Simulation summary

Crystal	Space group	Case	Method	Remark	Result
tetragonal Cd$_2$Hg	I4/mmm	(001) facet, 17.3 Å thick film	HSE	doubtful	DOS within ~0.2 eV of E$_F$ 0.365 states/eV per atom
Pt$_2$MgCa$_2$	-	(100) slab, thickness of about 9 Å, with substitution of the outermost Ca by Ba	GGA-PBEsol	doubtful	DOS within ~0.2 eV of E$_F$ 0.474 states/eV per atom
tetragonal Ru$_3$TaGe$_2$	P4/mmm	(101) facet, 11.4 Å thick film	r²SCAN	-	DOS within ~0.2 eV of E$_F$ 0.470 states/eV per atom
tetragonal ZnAgAu$_2$	P4/mmm	-	r²SCAN	-	DOS within ~0.2 eV of E$_F$ 0.259 states/eV per atom; mean magnitude of the group velocity on the Fermi surface 11.00 10⁵ m/s
orthorhombic GaTi$_2$	Cmcm	-	r²SCAN	-	DOS within ~0.2 eV of E$_F$ 0.859 states/eV per atom
C40 TiSi$_2$	P6$_2$22	(11$\bar{2}$0) facet, 8.6 Å thick film	r²SCAN	-	DOS within ~0.2 eV of E$_F$ 0.487 states/eV per atom
trigonal AlCu$_2$Ni$_3$	P$\bar{3}$m1	(0001) facet, 6.2 Å thick film	HSE	doubtful	DOS within ~0.2 eV of E$_F$ 0.349 states/eV per atom
CsCl-type PdCa	-	(110) facet, 7.4 Å thick film	r²SCAN	doubtful	DOS within ~0.2 eV of E$_F$ 0.346 states/eV per atom
hexagonal Al$_3$PdCo$_2$Zr$_3$	P$\bar{6}$2m	-	OFR2	-	DOS within ~0.2 eV of E$_F$ 0.544 states/eV per atom
LaMnRuP2	I-4m2	(100) surface, 8.0 Å film	HSE	-	DOS within ~0.2 eV of E$_F$ 0.281 states/eV per atom; electron spin polarization in an energy window around E$_F$ 9.13 %; maximum spin magnetic moment on a single atom 3.575 μ_B
monoclinic AlPd$_8$Fe$_2$	C2/m	(100) facet, 6.6 Å thick film	PBEsol+SOC	-	DOS within ~0.2 eV of E$_F$ 0.738 states/eV per atom; maximum spin magnetic moment on a single atom 3.310 μ_B; magnitude of the largest atomic orbital magnetic moment 0.089 μ_B
orthorhombic AuPdMg$_3$	Cmcm	(110) facet, 9.0 Å thick film	TM	doubtful	DOS within ~0.2 eV of E$_F$ 0.428 states/eV per atom